Task: estimate the transition-state theory on r2SCAN+rVV10 result for the reaction [C12H28NSi]* + HfCl4 → Cl* + [C12H28NSi]HfCl3* at a full inhibitor layer of (dimethylamino)dimethyl(octyl)silane (bound by SiMe2(nOct)(NMe2) → SiC12H28N* + ½ H2; 1.3 per nm²) on bare Cu(111) (1.48 nm² cell, gas at 10 Pa) (remark: not checked against measurements; with estimated vibrations).
Answer: log10 of the prefactor of the reaction from the adsorbed state in s⁻¹ (250 °C) 13.6 and log10 of the rate constant of the reaction from the adsorbed state in s⁻¹ (250 °C) 2.4

Q: What does transition-state theory on r2SCAN+rVV10 give for the reaction [C6H5O]* + MoO2Cl2 → Cl* + [C6H5O]MoO2Cl at a full inhibitor layer of phenol (bound by phenol + OH* → C6H5O* + H2O; 3.6 per nm²), less one molecule per cell, on amorphous Al2O3 with 7.2 OH per nm² (1.11 nm² cell, gas at 10 Pa) (remark: not checked against measurements; from a constrained structure, not a true saddle; one patch of a glass that a learned potential made; the slab has a lower form; the top may be a constrained point on the way into the layer; with estimated vibrations)?
A: The log10 of the prefactor of the reaction from the adsorbed state in s⁻¹ (400 °C) is 13.2 and the log10 of the rate constant of the reaction from the adsorbed state in s⁻¹ (400 °C) is 5.0.